Calculated properties

Calculations on an O atom (bonded to 2 Si at 1.61 to 1.67 Å with an angle of 137°; 2.8 Å from the defect's centre; 0.7 Å into the amorphous SiO2 from the interface) at interstitial H (charge -1; 3.3 Å into the amorphous SiO2 from the interface) in a stack of SiO2 on strained Si0.75Ge0.25(001) lattice-matched in plane to Si with DFT-HSE06 (remark: one small model of the interface; the alloy is an ordered stand-in; a bond of the stack has broken) yield an intrinsic-atomic-orbital (IAO) charge of O (ground state) of -0.90 e.